Computed values

We ran r2SCAN+rVV10 on orthorhombic AgSeH [Aem2, No. 39] and found that its conduction-band effective mass along c is 0.22 m_0, its me*[100] is 0.52 m_0 and its effective mass of electrons along the crystallographic b axis is 0.58 m_0.
We ran r2SCAN+rVV10 on cubic sodium indium bromide (Na6InBr8) [Fm-3m, No. 225] and found that its valence-band separation Ev1 − Ev2 within the VBM spin channel is 2.77 eV.
When AgCrF6 [P-1] is calculated with r2SCAN+U, the stiffness coefficient c11 is 64.5 GPa, the stiffness coefficient c12 is 9.8 GPa, the stiffness coefficient c13 is 29.5 GPa, the stiffness coefficient c22 is 41.5 GPa, the stiffness coefficient c23 is 22.0 GPa and the stiffness coefficient c33 is 68.6 GPa.
When cubic MoFe4Pt intermetallic [F-43m, No. 216] is calculated with DFT-r2SCAN, the d ln M/d ln V is 1.12 and the bulk modulus is 193 GPa.
When monoclinic thallium indium bromide (TlIn5Br6) [C2/m, No. 12] is calculated with r2SCAN+rVV10, the In–Br nearest-neighbor distance is 3.27 Å and the Tl–Br nearest-neighbor distance is 3.29 Å.
When HfVIrAl [F-43m] is calculated with DFT-r2SCAN, the modulus of the V atomic spin moment with SO coupling is 2.42 Bohr magnetons and the total ms (with SOC) is 3.00 μB per formula unit.
When Gd2Nb3Ge4 [Pnma] is calculated with DFT-r2SCAN, the mean Bader charge on gadolinium atoms is 1.41 e, the mean Bader charge on niobium atoms is 0.78 e and the mean Bader charge on germanium atoms is -1.29 e.
When Ag2ScSn3Se6 [C2/m] is calculated with DFT-r2SCAN, the PDOS(EF) of silver 4d orbitals per eV per atom of Ag is 0.088, the PDOS(EF) of scandium 3d orbitals per eV per atom of Sc is 0.17, the PDOS(EF) of tin 5s orbitals per eV per atom of Sn is 0.18, the PDOS(EF) of tin 5p orbitals per eV per atom of Sn is 0.060 and the PDOS(EF) of selenium 4p orbitals per eV per atom of Se is 0.24.
When hexagonal GeSb2Te4 is calculated with r2SCAN+rVV10, the stiffness coefficient c11 is 85.1 GPa, the stiffness coefficient c12 is 18.1 GPa, the stiffness coefficient c13 is 19.2 GPa, the stiffness coefficient c33 is 38.3 GPa, the stiffness coefficient c44 is 25.5 GPa and the stiffness coefficient c14 is 12.2 GPa.
When Ni2Sn5 [C2/c] is calculated with DFT-r2SCAN, the plasma frequency is 4.67 eV, the Fermi-surface rms average of vF is 6.72 ×10⁵ m/s, the bulk resistivity × electron mean free path is 16.1 ×10⁻¹⁶ Ω m², the lowest free-carrier plasma energy is 3.93 eV, the maximum plasma frequency is 5.62 eV and the resistivity–mean free path product along the best axis is 11.6 ×10⁻¹⁶ Ω m².
When orthorhombic NiPt2 intermetallic [Pnma, No. 62] is calculated with DFT-r2SCAN, the μ_Ni is 1.10 Bohr magnetons.
We ran DFT-r2SCAN on AgPt2O6 [P-31m] and found that its Fermi-level DOS including spin-orbit effects is 0.64 per eV per atom.